formula & system & theory & Bader charge of As (mean over 2 atoms 4.0 Å from the defect's centre) [e] & Bader charge of As (mean over 2 atoms 4.1 Å from the defect's centre) [e] & Bader charge of As (one atom 4.2 Å from the defect's centre) [e] & Bader charge of Ga (mean over 2 atoms 4.4 Å from the defect's centre) [e] & Bader charge of Ga (mean over 2 atoms 4.5 Å from the defect's centre) [e] & Bader charge of As (mean over 2 atoms 4.6 Å from the defect's centre) [e] \\
\hline
GaAs (gallium(III) arsenide) & complex formed by an O-on-As substitution and an As-on-Ga antisite, q = -1 & DFT (r2SCAN) & -0.68 & -0.67 & -0.63 & 0.65 & 0.65 & -0.67 \\